First-principles data

formula & space group & system & method & result & measured \\
\hline
β-MgMoO4 & C2/m & - & HSE06 & E_form -2.32 eV per atom & formation enthalpy -1400.1 kJ/mol (298 K) \\
Sb2Se2S & R-3m & Si on Sb's site & the study of a defect (r²SCAN+rVV10, against HSE06's band edges) & E_f(defect) at EF = (EV + EC)/2 for the most favorable chemical potentials 1.08 eV & - \\
Ti6ZnGa & P-6m2 & (0001) slab & r2SCAN & E_surf 1.87 J m-2 & - \\
Cu2HgSnTe2S2 & Fmm2 & - & r²SCAN+rVV10 & shear modulus μ 19 GPa; elastic modulus 53 GPa & - \\
CaMgZnP2 & P3m1 & - & r2SCAN & cell volume per atom 20.2 Å³/atom & - \\
Hf3TiN2 & Amm2 & - & r2SCAN & E_form -1.35 eV per atom & - \\
AlSbI6 & C2/m & (110) slab & r²SCAN+rVV10 & E_surf 0.11 J m-2 & - \\
Ba2PbUO6 & R-3 & - & r²SCAN+rVV10 & E_form -2.95 eV per atom & - \\